DFT results

Crystal & Space group & System & Method & Result \\
\hline
CoNiCuSn intermetallic & Amm2 & (1,1) superlattice & PET-OMat-S (machine-learned potential) & shear modulus (Hill average) 58.27 GPa; Young's modulus (Hill average) 154.8 GPa; highest zone-centre vibration of the computed cell 252.1 cm⁻¹; Poisson's ratio (Hill average) 0.329; longitudinal speed of sound in a polycrystal 4.925 km/s; transverse speed of sound in a polycrystal 2.489 km/s \\
Ga₂PtPdLa₂N₂ & P4̄m2 & (1,1) superlattice & r²SCAN & density 8.799 g/cm³; mean distance to the nearest neighbour 2.180 Å; lattice constant a 3.953 Å; lattice constant c 9.019 Å; mean distance from Pt to its 8 nearest neighbours 2.640 Å; mean distance from Pd to its 8 nearest neighbours 2.640 Å \\